Task: estimate the r2SCAN on r2SCAN+rVV10 geometries result for reacted SiMe3(NHSiMe3) (split into C5H16NSi2 (on Pt) and CH3 (on Pt)) on pristine platinum (111) substrate (surface concentration Γ = 0.94 nm⁻²) (remark: other products may be lower).
Answer: work function after adsorption 4.29 eV